Computed values

Q: What does r2SCAN-D4/SMD//B3LYP-D4 give for the aqueous hydrolysis of the Si-N bond of Si(OH)$_{3}$-NHSiH$_{3}$ (Si3N4 cluster model) assisted by ethylenediamine (EDA) (explicit solvation by 3 further H2O, 1 mol dm⁻³ etchant, by an associative mechanism) (remark: this method missed its lab check)?
A: The product-complex free energy at 25 °C, referenced to the free reactants is -23.4 kJ/mol.

Q: What does RPBE//rev-vdW-DF2 give for the ligand-dissociation step Ir(CF$_{3}$C(O)CC(CF$_{3}$)O)* ⟶ Ir* + CF$_{3}$C(O)CC(CF$_{3}$)O* at the Ir(111) surface (remark: this method puts whole depositions too far uphill)?
A: The reaction energy for separately adsorbed reactants and products is 0.12 eV.

Task: estimate the HSE result for Ni on Hf's site in monoclinic HfO2 (P21/c) (charge +1, spin 1/2, about C1 symmetry, nucleus: O with 1 Ni at 1.95 Å and 2 Hf at 2.37 to 2.40 Å, with the most spin) (remark: a lower, rearranged state exists; the ground state is unsure).
Answer: ¹⁷O A-tensor eigenvalue of smallest magnitude 64.6 MHz, ¹⁷O A-tensor eigenvalue of intermediate magnitude 81.5 MHz, largest-magnitude principal value of the ¹⁷O hyperfine tensor -320 MHz and core spin-polarisation contribution to A$_{iso}$(¹⁷O) 118 MHz

Task: estimate the r²SCAN result for the (10-11) surface of SiO2 (P3121) (α-quartz structure, 16.7 Å slab, relaxed in the 1×1 cell, a corrugated cut whose sides interlock by 0.76 Å, with O outermost on both sides, for the O atom 1.09 Å below the outermost atom) (remark: the slab may have begun to change phase, so it may depend on the thickness; the indices depend on the axes' setting, which may be turned 180° about c from the usual one).
Answer: out-of-plane displacement Δz from the bulk site (positive outward) -0.22 Å, displacement parallel to the surface from the ideal bulk site 0.21 Å, Bader charge -1.63 e and minimum O-Si distance 1.613 Å

Q: What does r2SCAN+rVV10 give for a surface Al atom (bonded to 3 O, and to Cl of the adsorbate; 0.5 Å above the adsorbate-free surface's top heavy atom) beside reacted Si2Cl6 (split into Cl5Si2 (on Al and O) and Cl (on Al)) on bare (0001) surface of α-Al$_{2}$O$_{3}$ (areal coverage of 0.73 per square nanometer) (remark: other products may be lower)?
A: The min. Al-O bond distance is 1.70 Å, the distance from Al to its farthest bonded O neighbor is 1.85 Å and the surface–adsorbate Al–Cl bond length is 2.17 Å.

Task: estimate the scalar-relativistic r2SCAN result for an isolated pair of neutral Te and Lu atoms (lowest electronic state found, classical scattering by the repulsive part of the potential, by centre-of-mass energy) (remark: not checked against measurements).
Answer: momentum-transfer cross section at 100 eV 5.67 Å², momentum-transfer cross section at 300 eV 3.61 Å², momentum-transfer cross section at 1000 eV 2.05 Å² and momentum-transfer cross section at 3000 eV 1.15 Å²

Task: estimate the r2SCAN + T-matrix and Boltzmann transport result for P on As's site in zinc-blende AlAs (F-43m) (neutral, 1e20 defects/cm³) (remark: this method missed its lab check).
Answer: κ$_{lat}$ at room temperature with boundary scattering (L = 20 nm) 8.20 W m-1 K-1, κ$_{lat}$ at room temperature with boundary scattering (L = 100 nm) 20.2 W m-1 K-1 and κ$_{lat}$ at room temperature with boundary scattering (L = 1000 nm) 43.3 W m-1 K-1

Q: What does RPBE give for Ru on the Ti sublattice at the (011) twin in C54 TiSi$_{2}$ (solute density 0.88 per nm², axis labels chosen so that a < b < c) (remark: not checked against measurements; the solute's site lies off the boundary plane)?
A: The E$_{seg}$ at the most stable site vs. the same site type in bulk TiSi$_{2}$ (negative if bound) is 0.09 eV.

Q: What does rev-vdW-DF2 give for Ni(Me-amd) adsorbed on Ni(111) (Me-amd: N,N'-dimethylacetamidinate)?
A: The nearest-neighbor distance from adsorbate Ni to surface Ni is 2.24 Å, the smallest bond length between N of the adsorbate and Ni of the surface is 1.94 Å, the longest carbon-nitrogen bond length in the adsorbate is 1.48 Å, the d(C–C) in the adsorbate is 1.51 Å and the d_Ni–N of the adsorbed species is 1.96 Å.

Q: What does LDA + Kubo-Greenwood on PBEsol geometries give for randomly located silicon vacancy defects (V_Si) in Ir1 Si1 (Pnma) (6% of Si sites, equivalent to 3.0 per 100 total lattice sites, no thermal vibrations, isotropic average) (remark: not checked against measurements; part may come from the host's own distortion; a cell changed shape, which a film might not allow)?
A: The residual electrical resistivity is 188 micro-ohm cm and the residual electrical resistivity normalized by defect concentration is 63 μΩ cm per % of sites.

Task: estimate the CCSD(T)//ωB97X-D3(BJ) result for the gas-phase ion-pair formation e⁻ + NMe3 → CH2NMe2⁺ + H⁻ + e⁻ (parent molecule: trimethylamine) (remark: not checked against measurements).
Answer: thermodynamic threshold (T = 0 K) 8.66 eV

Task: estimate the RPBE//rev-vdW-DF2 result for splitting of chemisorbed CH$_{3}$NCH into adsorbed CH$_{3}$NC and a hydrogen adatom on Al-terminated RuAl(100) (remark: not checked against measurements).
Answer: reaction energy for separately adsorbed reactants and products 0.87 eV

Task: estimate the ωB97M-V//ωB97X-D3(BJ) result for gaseous MoH⁺ (cation of: molybdenum monohydride).
Answer: ground-state spin multiplicity (2S + 1) 5

Q: What does ωB97M-V/SMD//B3LYP-D4 give for the aqueous cleavage of the Si-Si bond of SiH(OSiH3)2-SiH3 (a cluster model of silicon's native oxide) by F⁻ (explicit solvation by 3 further H2O, 1 mol dm⁻³ etchant, by an associative mechanism) (remark: this method missed its lab check)?
A: The E$_{el}$(TS4, H transfer) − E$_{el}$(separated reactants) is -22.5 kJ/mol and the electronic energy of the post-reactive complex measured from the reactants at infinite separation is -169.0 kJ/mol.

Q: What does DD-PBE0 on r2SCAN+rVV10 geometries give for Be-doped rock-salt MgO (2 Be replacing Mg in 16 formula units) (single SQS, (001) film coherently strained to NbN, space group P1) (remark: not checked against measurements)?
A: The theoretical electronic band gap is 7.1 eV.

Task: estimate the r²SCAN result for a Ga atom (bonded to 4 O; 2.25 Å from the defect) at an O vacancy (charge +2; the missing O was bonded to 2 Ga and 1 Zn; nearest metals Ga at 2.2 Å, Zn at 2.3 Å, Ga at 2.6 Å, Zn at 3.0 Å and Ga at 3.3 Å) in a-InGaZnO$_{4}$ at a low density of 5.24 g/cm³ (remark: not checked against measurements; a learned potential made the glass; the structure isn't a minimum in HSE06; includes a lasting rearrangement of the glass; without the cell's charged background, about 0.2 eV higher per unit of positive charge; with the core hole its sign may differ).
Answer: initial-state gallium 1s core-electron binding energy minus its mean value in the film without defects -0.20 eV and initial-state Ga 1s core-level binding energy shift relative to the same atom in the defect-free structure -0.09 eV

Q: What does ωB97M-V//ωB97X-D3(BJ) give for gaseous MoMe2 (name: dimethylmolybdenum)?
A: The E(cation, optimized) − E(cation, neutral geometry) is -0.08 eV.

Task: estimate the r²SCAN result for a vacancy of C next to a vacancy of Si in 3C-SiC (F-43m) (in its lowest form at each charge) (remark: not checked against measurements).
Answer: (1+/0) donor level above the valence band 0.73 eV, pressure coefficient of ε(+1/0) − E$_{V}$ -10 meV/GPa and pressure coefficient of the (+1/0) transition level relative to the conduction band, as depth below the CBM 7 meV/GPa

Q: What does ωB97M-V//ωB97X-D3(BJ) give for the gas-phase electron-impact dissociative ionization Al(O$_{2}$CH) + e⁻ → O$_{2}$CH⁺ (rearranged) + Al + 2e⁻ (remark: not checked against measurements)?
A: The thermodynamic threshold (T = 0 K) is 12.97 eV.

Q: What does ωB97M-V//ωB97X-D3(BJ) give for the gas-phase bond fission of BFCl$_{2}$ yielding BFCl + Cl (remark: not checked against measurements)?
A: The bond dissociation energy at 0 K is 5.25 eV.

Q: What does rev-vdW-DF2//r2SCAN+rVV10 give for the reaction SiMe2(NMe2)2 → SiMe2(NMe2)* + NMe2* (SiMe2(NMe2)2 = bis(dimethylamino)dimethylsilane) on amorphous Ta2O5 with 4.7 OH per nm² (1.27 nm² cell) (remark: r2SCAN+rVV10 missed its lab check on barriers; one patch of a glass that a learned potential made; the slab has a lower form)?
A: The reaction barrier from the adsorbed state is 0.96 eV and the transition-state energy relative to the separated reactants is -0.28 eV.

Task: estimate the optB88-vdW//rev-vdW-DF2 result for the reaction Ru(acac)2(CO)* → Ru(acac)2* + CO* on Ru(10-15) (acac: acetylacetonate) (remark: this method puts whole depositions too far uphill).
Answer: reaction energy for separately adsorbed reactants and products -0.32 eV

Q: What does r2SCAN + a Boltzmann size-effect model give for FeB-type HfSi ((010)-oriented single crystal, current direction [001], completely diffuse boundary scattering at the surfaces) (remark: not checked against measurements; its bulk resistivity comes from a calculation that missed its lab check)?
A: The resistivity of a 5 nm wide square wire at 295 K is 78.9 micro-ohm cm, the resistivity of a 10 nm wide square wire at 295 K is 48.8 micro-ohm cm and the resistivity of a 20 nm wide square wire at 295 K is 33.3 micro-ohm cm.

Task: estimate the ωB97M-V/C-PCM//B3LYP-D4 result for Al–N bond cleavage in Al(OH)$_{2}$(H$_{2}$O)-NHAl(OH)$_{2}$(H$_{2}$O) (AlN cluster model) by HF$_{2}$⁻ and NH$_{4}$⁺ in aqueous solution (via initial addition of the incoming ligand to the metal, 1 M etchant as a preformed complex, 3 added explicit waters) (remark: this method missed its lab check; includes the metal's uptake of water; the metal may hold too few waters; forms with a further bridge, which can be much lower, were left out).
Answer: product-complex free energy at 25 °C, referenced to the free reactants -116.1 kJ/mol